Simulation summary

Q: What does DFT (r2SCAN) give for Zr4GeC2S (space group P-6m2)?
A: The volumetric mass density is 6.380 g/cm³, the mean nearest-neighbour (NN) spacing is 2.437 Å, the length of lattice vector a is 3.385 Å and the mean bond length between the Zr site and its 3 nearest neighbours is 2.320 Å.

Q: What does DFT (r2SCAN) give for CuNb2S6 (space group P-1)?
A: The volumetric mass density is 3.727 g/cm³, the mean nearest-neighbour (NN) spacing is 2.287 Å, the length of lattice vector a is 4.955 Å, the cell length b is 6.028 Å, the c is 7.638 Å and the mean separation ⟨d⟩ between sulfur and its 2 closest neighbors is 2.347 Å.

Task: estimate the DFT (r2SCAN) result for Co10SiGe (space group Imm2).
Answer: volumetric mass density 8.746 g/cm³, mean nearest-neighbour (NN) spacing 2.457 Å, length of lattice vector a 7.453 Å, cell length b 8.170 Å, c 4.303 Å and mean separation ⟨d⟩ between silicon and its 12 closest neighbors 2.468 Å

Q: What does DFT (r2SCAN) give for Cs2Ca2Br5Cl (space group Amm2)?
A: The volumetric mass density is 3.598 g/cm³, the mean nearest-neighbour (NN) spacing is 2.990 Å, the length of lattice vector a is 5.761 Å, the cell length b is 11.01 Å, the c is 11.36 Å and the mean separation ⟨d⟩ between chlorine and its 2 closest neighbors is 2.694 Å.

Q: What does DFT (PBEsol) give for Ga4Al3N7 (space group R3m)?
A: The volumetric mass density is 6.090 g/cm³, the mean nearest-neighbour (NN) spacing is 2.064 Å, the length of lattice vector a is 2.932 Å, the c is 50.32 Å and the mean bond length between the Ga site and its 6 nearest neighbours is 2.095 Å.

Q: What does DFT (r2SCAN) give for LaNiZnGa (space group R3m)?
A: The volumetric mass density is 6.972 g/cm³, the mean nearest-neighbour (NN) spacing is 2.584 Å, the length of lattice vector a is 4.233 Å, the c is 15.32 Å and the mean bond length between the Ga site and its 6 nearest neighbours is 2.525 Å.

Q: What does hybrid DFT (HSE06) give for CuAgCdGeS3Se (space group P1)?
A: The volumetric mass density is 4.933 g/cm³, the mean nearest-neighbour (NN) spacing is 2.345 Å, the length of lattice vector a is 5.659 Å, the cell length b is 5.688 Å, the c is 6.821 Å and the mean separation ⟨d⟩ between silver and its 4 closest neighbors is 2.568 Å.

Task: estimate the DFT (PBEsol) result for TiAu2Ga (space group Fm-3m).
Answer: volumetric mass density 13.06 g/cm³, mean nearest-neighbour (NN) spacing 2.764 Å, length of lattice vector a 6.383 Å and mean bond length between the Ga site and its 8 nearest neighbours 2.764 Å